First-principles data

crystal & space group & system & measured & theory & remark & result \\
\hline
Sn2 W1(0001) surface & P6$_2$22, #180 & film 7.5 angstroms in thickness & - & PBEsol & doubtful: it includes the strain energy of another functional's geometry & surface energy γ 1.24 J/m^2 \\
NaNbO3 & R3c & (11-20) surface, 5.4 Å film & - & PBE & doubtful: it includes the strain energy of another functional's geometry & surface energy γ 0.73 J/m^2 \\
Al1 O4 Sc1 Zn1 & R3m, #160 & - & - & PBEsol & - & lattice constant a 3.246 Å; unit-cell edge length c 26.00 Å; crystallographic density D$_x$ 4.227 g cm⁻³; nearest-neighbor distance averaged over all atoms 1.970 Å; minimum distance between any two atoms 1.875 Å \\
K1 S2 Y1(11$\bar{2}$0) surface & R$\bar{3}$m, #166 & film 4.1 angstroms in thickness & - & SCAN & doubtful: it includes the strain energy of another functional's geometry & surface energy γ 0.61 J/m^2 \\
S1 Se3 Si2 & C2, #5 & - & - & PBE & - & electron effective mass m* 0.57 m₀ \\
zinc-blende SiGe(110) surface & - & H-terminated 9.8 Å slab & - & PW91 & - & ionisation energy 4.59 eV \\
Mn1 N2 Na4 S1 & P4/mmm, #123 & - & - & PBEsol & - & lattice constant a 3.693 Å; unit-cell edge length c 8.875 Å \\
ZrTaS2Se2 & Pm & sheet, 3 layers & - & r²SCAN+D3(BJ) & - & nearest-neighbor distance averaged over all atoms 2.529 Å; thickness between the outermost atoms 15.24 Å; average interlayer distance d 6.056 Å \\
Ir1 Pd1 Pt2 Si4 & Pm, #6 & neutral palladium vacancy defect (VPd), +2% biaxial epitaxial strain on (001) (ordered-phase indexing), 32-atom simulation cell & - & PBE & - & electronic DOS in a window of about ±0.4 eV centered on the Fermi energy 0.258 states/eV per atom \\
C2 Nb1 V1(11$\bar{2}$0) surface & P$\bar{6}$m2, #187 & film 8.8 angstroms in thickness & - & r²SCAN & - & electronic DOS in a window of about ±0.2 eV centered on the Fermi energy 0.527 states/eV per atom \\
Ir1 Ru1(001) surface & Pmmn, #59 & film 9.5 angstroms in thickness & - & PBE & - & work function Φ 4.83 eV \\
B1 Ga1 N1 Sb1 & P3m1, #156 & - & - & PBEsol & - & electronic DOS in a window of about ±0.2 eV centered on the Fermi energy 0.139 states/eV per atom \\
o-HfO$_2$(010) surface & Pca2$_1$, #29 & film 5.0 angstroms in thickness & HfO2 (phase not stated): electron affinity 2.7 eV & PBEsol & - & electron affinity (EA) 3.79 eV \\
Cr2 S3 & R$\bar{3}$, #148 & neutral chromium vacancy defect (VCr) (site 2 of 3), supercell size: 30 atoms & - & LDA & - & average outward relaxation of the first-neighbor shell around the defect -0.025 Å; maximum displacement of a host atom from its unrelaxed position 0.077 Å \\
inverse Heusler Mn$_2$RuSi & F$\bar{4}$3m, #216 & neutral manganese vacancy defect (VMn) (next to 4 Mn and 4 Si), supercell size: 32 atoms & - & SCAN & doubtful & electronic DOS in a window of about ±0.4 eV centered on the Fermi energy 0.409 states/eV per atom; spin polarization near the Fermi level 89.99 %; total spin moment per cell 15 Bohr magnetons; highest spin magnetic moment among all atomic sites 3.317 Bohr magnetons \\
Ga3NPAs & P3m1 & - & - & PBE & - & average volume per atom 18.6 A^3/atom \\
Hf2ZrS6 & C2/m & - & - & MACE-MPA-0+D3(BJ) (machine-learned potential) & - & heat of formation -1.68 eV atom⁻¹ \\
RuIrCo & P3m1 & (11-20) surface, 6.6 Å film & - & PBE & - & electronic DOS in a window of about ±0.2 eV centered on the Fermi energy 1.313 states/eV per atom; spin polarization near the Fermi level -7.62 %; highest spin magnetic moment among all atomic sites 1.522 Bohr magnetons \\
Bi2 I1 Te1 & R$\bar{3}$m, #166 & lead atom occupying a bismuth lattice site (PbBi) (6-fold site), with 6.25% lead and -1.6% equibiaxial strain parallel to (0001) in the ordered crystal's frame & - & rev-vdW-DF2 & - & lattice constant a 4.349 Å; unit-cell edge length c 54.48 Å; avg. dopant–NN distance (6 neighbors) 3.227 Å; per-atom volume change ΔV/V$_0$ -0.747 % \\
In2NAs & R3m & (11-20) surface, 5.8 Å film & - & PBEsol & - & surface energy γ 0.55 J/m^2 \\
Cs2LiSbIBr5 & Cm & - & - & PBE & - & nearest-neighbor distance averaged over Br atoms 2.669 Å; nearest-neighbor distance averaged over I atoms 2.951 Å \\
CrSn2 & - & (0001) film, about 7 Å thick, with Mo for the outermost Cr & - & PBE & - & magnetic moment per atom 0.52 μB per atom \\
LiSbSe2 & P4/nmm & sheet, 1 layer & - & r²SCAN+D3(BJ) & doubtful & work function Φ 4.49 eV \\
Al1 As1 Ga2 Sb2 & Imm2, #44 & - & - & PET-OMat-S+D3(BJ) (machine-learned potential) & - & average volume per atom 26.8 A^3/atom \\